Computed values

Formula, Space group, Case, Method, Remark, Result
alpha-quartz SiO2, P3221, "S on O's site next to Zr on Si's site, charge +1, spin 1/2, about C1 symmetry, nucleus: S with 1 Si at 2.13 Å and 1 Zr at 2.75 Å, part of the defect and with the most spin", r2SCAN on HSE06 geometries, the isotropic part lacks core polarization, A_iso(³³S) 49.9 MHz; b(³³S) [A∥ = a + 2b] 81.4 MHz
face-centered cubic platinum, -, "Pt-vacancy-assisted migration of Pt-site Mo, path: the lowest for long-range travel", RPBE, an unconfirmed saddle, barrier height for migration 2.38 eV
dissociation of adsorbed N2H4 into 2 adsorbed NH2 on Ru(0001) at an O precoverage of 5.9 nm⁻², -, A = 1.02 nm², harmonic transition-state theory on optB88-vdW//rev-vdW-DF2, the same calculation in rev-vdW-DF2 missed its lab check on clean surfaces' barriers, "200 °C forward rate constant, log10(k/s⁻¹) 10.0; 300 °C forward rate constant, log10(k/s⁻¹) 10.6; 400 °C forward rate constant, log10(k/s⁻¹) 10.9; log₁₀(k_−1/s⁻¹), reverse step, per site with θ = 1 for each reacting adsorbate, T = 300 °C 0.9"
"(110) face of hydroxylated rutile SnO2 (terminal OH: 4.7 nm⁻², bridging OH: 4.7 nm⁻²) with 2.3 OH nm⁻² replaced by Br", -, "reaction OH(surface) + 1/2 Br2(g) → Br(surface) + 1/2 O2(g) + 1/2 H2(g), cell area 1.29 nm²", r2SCAN+rVV10, not checked against measurements; sensitive to the slab's thickness, average reaction energy from zero to this coverage 1.51 eV
clean Si(100) surface with the p(2×2) buckled-dimer reconstruction, -, "one impact of a neutral 50 eV Ne atom, incident perpendicular to a 0 K slab, targeted 0.1 Å from the uppermost Si atom, undeflected path passing 0.10 Å from a top Si atom and 1.82 Å from one 1.4 Å below the top, depths positive below and negative above the uppermost host atom", r2SCAN molecular dynamics, "the pseudopotentials make the closest collision's repulsion too low; the slab is thin for this impact; one trajectory, not a mean", projectile depth in the 0.6 fs snapshot -3.27 Å; projectile depth in the 3.6 fs snapshot -2.62 Å; projectile depth in the 6.6 fs snapshot -1.97 Å; projectile depth in the 9.6 fs snapshot -1.32 Å; projectile depth in the 13.3 fs snapshot -0.76 Å; projectile depth in the 16.6 fs snapshot -0.71 Å
bare Ag(111) substrate, -, "ordered monolayer of the thiol C6HF5S (R-SH → RS* + ½ H2, R = pentafluorophenyl), coverage 3.97 molecules nm⁻², 2 per surface cell", rev-vdW-DF2, not checked against measurements; without the metal adatoms that real thiolates bind, "average reaction energy per adsorbate (uncoated surface and gas as reference, negative = favourable) -0.93 eV; ΔE_rxn per unit area (vs uncoated surface + gas, negative if exothermic) -3.7 eV/nm²"
the sublimation 1/2 Zr2(C6H15NSi)2(NMe2)4(s) → ZrC10H27N3Si(g) (C6H15NSi has SMILES CC[Si]([N-2])(CC)CC), -, "molecular crystal, space group P21/c, 2 formula units per primitive cell, hypothetical packing copied from the Ti analogue", PBE0-D4//rev-vdW-DF2, the same calculation in rev-vdW-DF2 missed its lab check on differences between like compounds, sublimation energy at 0 K without ZPE 303.1 kJ mol⁻¹; sublimation enthalpy ΔH_sub at 298 K 300.7 kJ mol⁻¹
Cu2O, Pn-3m, "Cl on O's site next to Na on Cu's site, charge +1, atom: Cl with 3 Cu at 2.11 to 2.18 Å and 1 Na at 2.51 Å, part of the defect", r2SCAN ΔSCF, "such values missed their lab check, which had only other elements", "Cl 2p binding energy minus that of chlorine substituting for oxygen in charge state +1 -0.68 eV; initial-state term of ΔEB(Cl 2p) (reference: Cl on the O site, defect charge +1) -0.80 eV; core-hole screening contribution to the Cl 2p binding-energy shift with respect to substitutional Cl_O with charge +1 0.12 eV"
"4H-SiC(0001), with one H on each top Si atom", -, "recoil ejection of C from the surface, kick 50° from the outward normal at a random open azimuth to the C atom, which has 4 C-Si bonds to the surface and lies 2.10 Å below the highest atom, 0.98 nm² cell at 0 K", RPBE on r2SCAN geometries, not checked against measurements, frozen-geometry removal energy E_rem of neutral C 12.40 eV
germanium-I, -, "P–Bi defect pair (P_Ge–Bi_Ge), exp. lattice, q = 0, C3v", PBEsol, -, average distance between the defect P and its 3 neighbouring Ge atoms in a supercell of 64 lattice sites sampled at a single k-point 2.372 Å
the reaction TiCpCl3* + SiI3* → TiCpCl2* + SiClI3* on Si/Ti-terminated Ti5Si3(0001), -, -, rev-vdW-DF2, "this method puts whole depositions too far uphill; the program warned about an electronic state; an adsorbate's ring lies on the surface, and has nearly left its metal; an adsorbed state has a lower form, perhaps behind a barrier; a pose with a barely broken bond is lower", ΔE of reaction with adsorbates at infinite separation 0.88 eV
a Si dangling bond (backed by three O) near the interface of SiO2 on Si(001) under 1.5% biaxial compression, -, "3.6 Å into the amorphous SiO2 from interface 2, total charge 0, reaction: Si• + H2 → Si-H + H", r²SCAN, one path at one site in one model; only H's modes are counted; the same calculation in HSE06 missed its lab check, "change in forward barrier height due to zero-point energy, for hydrogen -0.119 eV; ZPE correction to the forward barrier (D) -0.084 eV; ZPE(transition state) − ZPE(final state) for hydrogen -0.060 eV; zero-point energy correction to the reverse barrier for deuterium -0.043 eV; zero-point energy of the products minus that of the reactants, with hydrogen -0.059 eV; ZPE correction to ΔE_rxn with D in place of H -0.041 eV"
"indium zinc oxide (amorphous, 1 In per 2 Zn)", -, "Zn atom (bonded to 4 O; 3.28 Å from the defect) at interstitial H (charge -1; as a hydroxyl; nearest metals Zn at 2.2 Å, Zn at 2.4 Å, Zn at 2.5 Å, In at 2.7 Å and In at 2.7 Å)", r²SCAN, "not checked against measurements; a learned potential made the glass; metals trap two of the electrons, and in HSE06 such forms are almost never as stable as charge +1; includes a lasting rearrangement of the glass; without the cell's charged background, about 0.2 eV higher per unit of positive charge; with the core hole its sign may differ", initial-state Zn 1s binding energy relative to the average for zinc in the defect-free film -0.06 eV; change in the atom's initial-state Zn 1s binding energy on introducing the defect -0.10 eV
m-hafnium dioxide, -, "vacancy–Y defect pair (V_O–Y_Hf), at the O site with 3 Hf neighbors (average distance 2.08 Å), spin moment 0 μB in the +1 charge state and 1 μB in the 0 charge state, with the 0 charge state in a metastable structure", HSE06, "from an extrapolated curve; such barriers missed their lab check, and real ones can be far lower", "height of the crossing point above the initial-state minimum in the configuration coordinate diagram, electron capture at q = +1 0.05 eV"
wurtzite aluminium nitride, P6_3mc, "substitutional Ag impurity at the Al site (Ag_Al), total magnetic moment 2 μB for q = 0 and 1 μB for q = -1", HISS + one-dimensional multiphonon theory with HSE06 coupling, "from an extrapolated curve; other routes probably dominate; such values missed their lab check badly, and real capture can be far faster", "σp (direct multiphonon, 300 K, q = -1) 3e-23 cm²"
clean β-Ga2O3(010) slab, -, "Si atom (in C6H16NSi; bonded to 2 H and N, and to 2 O of the surface) of reacted SiH3(NiPr2) (split into C6H16NSi (on Ga and O) and H (on Ga)), adsorbed at an areal density of 0.73/nm²", r2SCAN ΔSCF on r2SCAN+rVV10 geometries, "not checked against measurements; the surface is metastable, as it has a lower form; other products may be lower", Si 2p3/2 BE shift from the gas-phase SiH3(NiPr2) value for Si with bonds to 3 H and N 1.54 eV; initial-state contribution to the Si 2p3/2 core-level shift relative to Si bonded to 3 H and N in gaseous SiH3(NiPr2) 3.02 eV; final-state relaxation contribution to the Si 2p3/2 BE shift with respect to the Si atom bonded to 3 H and N in the gas-phase SiH3(NiPr2) molecule -1.48 eV
C diffusion along the Σ13 (510)[001] symmetric tilt grain boundary in fcc Cu, -, -, PBEsol, the same calculation in r2SCAN missed its lab check, relative stability of substitutional C (energy above the lowest-energy C state there) 0.65 eV; E(C_i) − E(most stable C state there) 0.00 eV
wurtzite beryllia, -, Pt interstitial (Pt_i), HSE06, a further charge may be stable; a lower state may be missing; this method missed its lab check, highest stable charge q 4 e; lower limit of the stable charge states -4 e
a-In–Ga–Zn–O with cation ratio In:Ga:Zn = 1:3:2, -, "O atom (bonded to 1 In, 1 Ga and 2 Zn; 2.55 Å from the defect) at an O vacancy (charge 0; the missing O was bonded to 2 Ga and 1 Zn; nearest metals Ga at 1.5 Å, Ga at 1.5 Å, Zn at 2.0 Å, Ga at 2.9 Å and Zn at 3.5 Å)", r²SCAN, such values missed their lab check; a learned potential made the glass, nuclear quadrupole coupling constant C_Q of ¹⁷O -1.75 MHz; η (EFG) 0.32
the reaction SiBr3N(CH3)2* → N(CH3)2* + SiBr3* on Mo/Si-terminated tetragonal MoSi2(110), -, -, r2SCAN+rVV10//rev-vdW-DF2, not checked against measurements; an adsorbate has partly split, ΔE of reaction with adsorbates at infinite separation -0.08 eV
orthorhombic Ca2Pt2Cd, Immm, -, PBEsol, not checked against measurements, G/A (ballistic) across (001) 0.374 ×10¹⁵ S/m²; G/A (ballistic) across (100) 0.586 ×10¹⁵ S/m²; G/A (ballistic) across (010) 0.543 ×10¹⁵ S/m²; G/A (ballistic) across (110) 0.585 ×10¹⁵ S/m²; G/A (ballistic) across (101) 0.581 ×10¹⁵ S/m²; G/A (ballistic) across (011) 0.510 ×10¹⁵ S/m²
Ru2Al3, I4/mmm, "Sc migration by the vacancy mechanism, on Ru's site, paired with a vacancy of Ru", RPBE on r2SCAN geometries, not checked against measurements; a structure wasn't relaxed in its final electronic state; an upper bound; activation energies built on it missed their lab check, "activation energy for migration within the (001) plane 2.85 eV; Em (3D), upper bound 8.15 eV; highest saddle-point energy for solute jumps, relative to the most stable solute–vacancy pair 2.30 eV"
bixbyite indium sesquioxide, Ia-3, "substitutional Au impurity at the In site (Au_In), S6 site of the In sublattice, no net charge", HSE06 (partly with r2SCAN force constants) + T-matrix and Boltzmann transport, the same calculation in r2SCAN missed its lab check, "lattice thermal conductivity κL (300 K, 1e17 defects/cm³) 12.8 W/(m K); phonon heat conductivity for 1 × 10¹⁸ defects per cubic centimetre at 300 K 12.7 W/(m K); phonon contribution to the thermal conductivity at 300 K with 1 × 10¹⁹ defects per cm³ 12.6 W/(m K); lattice thermal conductivity κL (300 K, 1e20 defects/cm³) 11.4 W/(m K); phonon thermal conductivity at 300 K and a defect density of 1 × 10²¹ cm⁻³ 7.49 W/(m K)"
solid Re(C5H4NO)(CO)4 (C5H4NO has SMILES [O-]C=C1C=CC=N1), -, "molecular crystal, space group P21/c, Z = 4 in the primitive cell", PBE0-D4//rev-vdW-DF2, "the same calculation in rev-vdW-DF2 missed its lab check on differences between like compounds; melting and decomposition are ignored; this method overstates metal-organics' vapor pressures, on average over tenfold; a free molecule wasn't fully relaxed", decimal logarithm of the saturated vapour pressure in Pa at 0 °C -1.1; decimal logarithm of the saturated vapour pressure in Pa at 25 °C 0.4; decimal logarithm of the saturated vapour pressure in Pa at 50 °C 1.6; decimal logarithm of the saturated vapour pressure in Pa at 100 °C 3.5; subl. temp. (VP = 1 mmHg) 335 K